First-principles data

With r²SCAN, we obtain for a Ni₂Si contact to AlGaAs₂(110) a γ_int of 1.52 J m-2.
With r²SCAN+rVV10 with HSE06 band edges, we obtain for monolayer In2Se3-tet stacked on monolayer ZrNI (remark: this method failed a lab check: barrier for holes) an E_v(ZrNI) - E_v(In₂Se₃-tet) of 0.0948 eV.
With r²SCAN+rVV10, we obtain for a NbRu(101) [P4/mmm]/Pd(110) [Fm3̄m] stack a work per unit area to separate the interface into two free surfaces of 4.74 J m-2, a minimum interfacial distance of 2.44 Å and a contact potential difference of -0.513 eV.
Calculations on CoAl(110)/TiO2-terminated SrTiO₃(001) (cubic perovskite type) with r²SCAN+rVV10 yield a vertical distance across the interface of 1.88 Å.
Calculations on a MoC(101̄0) [P6̄m2]/AlAs(110) [F4̄3m] stack with r²SCAN+rVV10 (remark: this method failed a lab check: work of separation) yield a work per unit area to separate the interface into two free surfaces of 2.01 J m-2.
Calculations on a Tb(101̄0) [P6₃/mmc] contact on BaZrO₃(100) [Pm3̄m] with r²SCAN+rVV10 with HSE06 band edges (remark: this method failed a lab check: a barrier's change between two metals on one substrate; 4f levels left out) yield a Schottky barrier to the conduction band of 0.254 eV and a Schottky barrier to the valence band of 4.43 eV.
With r²SCAN+rVV10, we obtain for P63/mmc Sr(0001) on Cm AlGa3N4(010) [wurtzite (11-20)] (remark: this method failed a lab check: work of separation) a work per unit area to separate the interface into two free surfaces of 1.75 J m-2.
Calculations on a La₂O₂S(011̄1) [P3̄m1]/YCuS₂(100) [Pnma] stack with r²SCAN+rVV10 yield a work per unit area to separate the interface into two free surfaces of 0.832 J m-2, a minimum interfacial distance of 2.16 Å and an interface dipole (ID) of -1.82 eV.
With r²SCAN+rVV10, we obtain for an Al(111) [Fm3̄m]/Cs₂PbCl₆(111) [Fm3̄m] stack (remark: this method failed a lab check: work of separation) a work per unit area to separate the interface into two free surfaces of 1.36 J m-2.
With r²SCAN, we obtain for RhTa on top of a-HfO₂ (remark: a learned potential made the glass; this method failed a lab check: effective work function on HfO₂) an effective work function (EWF) of 3.96 eV.
With r²SCAN+rVV10, we obtain for TiN(001)/MoC(101̄0) (tungsten carbide type) a reversible work per unit area to separate the interface into two free surfaces of 2.51 J m-2, a work of adhesion (capped at twice the metal surface energy) of 2.51 J m-2, a wetting angle of 66.0 deg and a vertical distance across the interface of 2.09 Å.
Calculations on Be2Sn2SbP3 [C2] with derived from HSE06 and from an estimate of the branch point (r²SCAN) yield a shifted charge neutrality level (CNL) relative to the CBM of -0.967 eV.